Simulation summary

* gas-phase dissociative electron attachment e⁻ + InMeCl → InCl + CH3⁻: ωB97M-V//ωB97X-D3(BJ) (remark: not checked against measurements) thermochemical threshold E_th(0 K) 0.55 eV
* hydrogenated amorphous silicon carbonitride (SiCN:H) with 39% H (modelled as Si36N22C28H54), one Xe atom, at one cell's bottleneck, centred 2.03 Å from the nearest atom of the undisturbed glass, closest contact Xe to H 2.32 Å: rev-vdW-DF2 on r2SCAN+rVV10 geometries (remark: not checked against measurements; the glass is a bond-switching model) permeation energy barrier ΔE_perm (top of the easiest pathway through the glass, with the free gas as zero) 1.59 eV, diffusion barrier (highest point on the lowest-barrier path through the glass, relative to the lowest-energy site) 1.33 eV
* gaseous GeH2(OH)2, name: dihydroxygermane: binary-encounter-Bethe (BEB) theory on Hartree-Fock orbitals with an ωB97M-V threshold (remark: not checked against measurements) ionization rate constant K_iz for Maxwellian electrons at T_e = 2 eV 7.8e-17 m³/s, ionization rate constant K_iz for Maxwellian electrons at T_e = 3 eV 8.4e-16 m³/s, ionization rate constant K_iz for Maxwellian electrons at T_e = 5 eV 6.8e-15 m³/s, ionization rate constant K_iz for Maxwellian electrons at T_e = 10 eV 4.2e-14 m³/s
* clean β-Si3N4(0001) surface, C atom (in C2H5O; bonded to 2 H, O and C) of reacted EtOH (split into C2H5O (on Si) and H (on N)), at a coverage of 0.67/nm²: HSE06 ΔSCF on r2SCAN+rVV10 geometries (remark: not checked against measurements; the surface is metastable, as it has a lower form; other products may be lower) core-level C 1s binding-energy shift (relative to C bonded to 2 H, O and C in gaseous EtOH) -1.05 eV